Computed values

[r2SCAN+rVV10] otherwise hydrogen-covered germanium (110) surface, reaction PH2C(CH3)3(g) → PH2* + C(CH3)3* (dissociative adsorption) at two bonded surface atoms (bare Ge and bare Ge), 1.36 nm² surface cell: zero-point correction to the adsorption energy before reaction = 0.04 eV, zero-point correction to the reaction energy (from the separated reactants to the product) = -0.01 eV
[r2SCAN+rVV10] bare rutile SnO2(110), ligand transfer O* + CCl4 → O-CCl3* + Cl*, which hands Cl to a top Sn atom (originally bonded to 5 O), 1.29 nm² cell (remark: sensitive to the slab's thickness): zero-point correction to the adsorption energy before reaction = 0.02 eV
[r2SCAN+rVV10] Si(100) 2×1 with both atoms of every dimer bearing one H, etch step F2(g) → 2 F (together on a further Si), with the surface's Si-Si and Si-H parted (the first reaction of F2 near the Si-Si dimer bond of (*Si)2(*SiH)SiF), 1.18 nm² surface cell: zero-point correction to the adsorption energy before reaction = 0.01 eV
[r2SCAN+rVV10] otherwise hydrogen-covered 4H-SiC(000-1), reaction SiH3Cl(g) → SiH3* + Cl* (dissociative adsorption) at two neighbouring top atoms (bare C and bare C), 0.98 nm² surface cell: zero-point correction to the adsorption energy before reaction = 0.02 eV, zero-point correction to the reaction energy (from the separated reactants to the product) = 0.07 eV
[r2SCAN+rVV10] TiN(111), with a full layer of O in the places of the next N, and H on one O in three, reaction O-H* + SiMe3(NMe2) → O-SiMe3* + HNMe2 (first ligand exchange), 0.93 nm² surface cell: zero-point correction to the adsorption energy before reaction = -0.04 eV, zero-point correction to the reaction energy (from the separated reactants to the separated products) = 0.03 eV
[r2SCAN+rVV10] hydroxylated beta-Ga2O3 (010) surface with 5.8 terminal and 5.8 bridging OH groups per square nanometre, reaction O-H* + ZrCl4 → O-ZrCl3* + HCl (first ligand exchange), 1.37 nm² surface cell: zero-point correction to the adsorption energy before reaction = 0.03 eV
[r2SCAN+rVV10] clean Si(001)-(2×1) surface with Ge as the topmost atomic layer, reaction SiH2Cl2(g) → SiH2Cl* + Cl* (dissociative adsorption; the two halves go to facing atoms of two dimer rows) at whichever two nearby dimer atoms give the lowest path (bare Ge and bare Ge), 2.36 nm² surface cell: zero-point correction to the adsorption energy before reaction = 0.01 eV, zero-point correction to the reaction energy (from the separated reactants to the product) = 0.01 eV
[r2SCAN+rVV10] β-Si3N4(0001) surface with 6.0 NH2/nm² and 6.0 NH/nm², reaction N-SiH(NMe2)2* + H → N-SiH(NMe2)* + HNMe2 (ligand's removal by a hydrogen atom; following N-H* + SiH(NMe2)3 → N-SiH(NMe2)2* + HNMe2; the grafted Si is bonded to one NH of the surface), 1.50 nm² surface cell: zero-point correction to the adsorption energy before reaction = 0.09 eV, zero-point correction to the reaction energy (from the separated reactants to the separated products) = 0.23 eV
[r2SCAN+rVV10] noncrystalline SiO2 surface with 4.1 OH per 100 Å², etch step (*O)2SiF2 + NH3(g) → (*O)SiF2(NH2) + *OH (NH3 breaking the Si-O back bond; once the site has reacted with 1 HF), Si site, starting coordination 2 F (1.57, 1.58 Å) + 2 O (1.59, 1.61 Å), rupture of the 1.59 Å bond, lateral cell area 1.45 nm² (remark: one patch of a glass that a learned potential made; one site of one small amorphous model; the surface is metastable, as it has a lower form): zero-point correction to the adsorption energy before reaction = 0.1 eV
[r2SCAN+rVV10] hydroxylated monoclinic HfO2(-111), with 2.3 terminal OH and 2.3 bridging OH per nm², reaction O-HfBr3* + H2O → O-HfBr2(OH)* + HBr (co-reactant's ligand exchange; following O-H* + HfBr4 → O-HfBr3* + HBr; the grafted Hf is bonded to two O and one OH of the surface), 1.31 nm² cell: zero-point correction to the adsorption energy before reaction = 0.11 eV
[r2SCAN+rVV10] LaF3(0001), ligand transfer F* + Hacac → acac* + HF, which hands acac to a top La atom (originally bonded to 9 F), 1.33 nm² cell: zero-point correction to the adsorption energy before reaction = 0.06 eV
[r2SCAN+rVV10] Mo(110), with half a layer of O in threefold hollows (2×1), etch step HCl(g) → Cl (on 3 Mo) + H (on 1 O) (HCl splitting its H-Cl bond, starting over Mo and O), 1.12 nm² surface cell: zero-point correction to the adsorption energy before reaction = 0.05 eV, zero-point correction to the reaction energy (from the separated reactants to the product) = 0.14 eV
[r2SCAN+rVV10] Pt(111), with a quarter layer of O in fcc hollows (2×2), etch step HBr(g) → Br (on 1 Pt) + H (on 1 O) (HBr splitting its H-Br bond, starting over Pt and O), 1.07 nm² cell (remark: its electronic state is in doubt): zero-point correction to the adsorption energy before reaction = 0.04 eV, zero-point correction to the reaction energy (from the separated reactants to the product) = 0.15 eV
[r2SCAN+rVV10] 5-fold site of α-AlF3(01-12), ligand transfer F* + SnCl4 → Cl* + SnFCl3, which hands Cl to a top Al atom (originally bonded to 5 F), 1.92 nm² surface cell: zero-point correction to the adsorption energy before reaction = 0.04 eV
[r2SCAN+rVV10] hydroxylated α-Al2O3(0001), with 15.3 bridging OH per nm², reaction O-H* + Ir(acac)3 → O-Ir(acac)2* + Hacac (first ligand exchange), 1.37 nm² cell (remark: a structure isn't fully relaxed): zero-point correction to the adsorption energy before reaction = -0.03 eV, zero-point correction to the reaction energy (from the separated reactants to the separated products) = -0.05 eV
[r2SCAN+rVV10] β-ZrF4(100), ligand transfer F* + TiCl4 → Cl* + TiFCl3, which hands Cl to a top Zr atom (originally bonded to 6 F), 1.54 nm² cell: zero-point correction to the adsorption energy before reaction = 0.05 eV, zero-point correction to the reaction energy (from the separated reactants to the separated products) = 0.00 eV